crystal, space group, system, theory, remark, result
Hf4C3O, Cmmm, "neutral vacant C site (Vac_C) (site 1 of 2), 32-atom supercell", hybrid DFT (HSE06), -, electronic DOS in a window of about ±0.4 eV centered on the Fermi energy 0.224 states/eV per atom
TaMoCo5Al, Amm2, "neutral vacant Co site (Vac_Co) (site 3 of 3), 32-atom supercell", hybrid DFT (HSE06), -, electronic DOS in a window of about ±0.4 eV centered on the Fermi energy 0.436 states/eV per atom
ZrTi3Mn2, P4/mmm, -, DFT (r2SCAN), -, electronic DOS in a window of about ±0.4 eV centered on the Fermi energy 1.052 states/eV per atom
TaNbCo3Al3, P4mm, "Au atom occupying a Co lattice site (Au_Co) (next to 4 Al, 4 Co and 4 Ta), 1/12 substitution", DFT-PBEsol, -, electronic DOS in a window of about ±0.4 eV centered on the Fermi energy 0.801 states/eV per atom; spin polarization around the Fermi energy -2.60 %; net magnetic moment of the simulation cell (spin only) 2.943 μ_B; maximum spin magnetic moment on a single atom 0.422 μ_B
LaYGa2, P4/mmm, "Sn substituting for Ga, 1 in 16", DFT-PBEsol, -, electronic DOS in a window of about ±0.4 eV centered on the Fermi energy 0.543 states/eV per atom
D022 NbAl3, I4/mmm, "Cu atom occupying an Al lattice site (Cu_Al) (site 2 of 2), 1/27 substitution", hybrid DFT (HSE06), -, electronic DOS in a window of about ±0.4 eV centered on the Fermi energy 0.214 states/eV per atom
SrW4O12, Im-3m, "neutral W self-interstitial (W_i), 34-atom supercell", DFT-PBEsol, doubtful: the cell's symmetry or starting geometry may have kept it from a lower structure, electronic DOS in a window of about ±0.4 eV centered on the Fermi energy 0.334 states/eV per atom
Hf3Ti2VN6, P3m1, -, DFT (r2SCAN), -, electronic DOS in a window of about ±0.4 eV centered on the Fermi energy 0.450 states/eV per atom
Ru2B3, P63/mmc, "Nb substituting for Ru, 1 in 16", DFT-PBEsol, -, electronic DOS in a window of about ±0.4 eV centered on the Fermi energy 0.234 states/eV per atom
Hf2Ta2CN3, P-3m1, "V substituting for Ta, 1 in 8", hybrid DFT (HSE06), -, electronic DOS in a window of about ±0.4 eV centered on the Fermi energy 0.248 states/eV per atom
Ba3Pb5, Cmcm, "Ga atom occupying a Pb lattice site (Ga_Pb) (11-fold site), 1/20 substitution", DFT (LDA), -, electronic DOS in a window of about ±0.4 eV centered on the Fermi energy 0.487 states/eV per atom
Ca2Co3O8, C2/m, "Ru substituting for Co (site 1 of 2), 1 in 6", optB86b-vdW, -, electronic DOS in a window of about ±0.4 eV centered on the Fermi energy 0.532 states/eV per atom; spin polarization around the Fermi energy -48.67 %; net magnetic moment of the simulation cell (spin only) 6.543 μ_B; maximum spin magnetic moment on a single atom 1.615 μ_B